Calculated properties

When the $\mathrm{Ti_{Nb}}^{0}$ defect (6-fold site) in zinc titanium niobium oxide (ZnTiNb$_2$O$_8$) [P2] (periodic cell with 24 atoms) is calculated with HSE06, the calculated widest gap in the density of states around E$_F$ is 2.045 eV, the calculated energy of the lowest unoccupied state relative to the highest occupied state is 2.004 eV, the net spin magnetic moment per cell is 1 μ_B and the maximum site-projected spin moment is 0.425 μ_B. When the (110) monoclinic V$_6$C$_5$ surface [C2/m] (4.2 Å thick film) is calculated with vdW-DF2, the electron work function is 3.96 eV. When a (10-10) film of zirconium oxide (Zr$_3$O) (roughly 8 angstroms thick) is calculated with PBEsol, the DOS near E$_F$ (about ±0.2 eV) is 0.790 states/eV per atom. We ran vdW-DF-cx on the (100) surface of YZrGe [P4/nmm] (12.4 Å film) and found that its DOS near E$_F$ (about ±0.2 eV) is 1.054 states/eV per atom.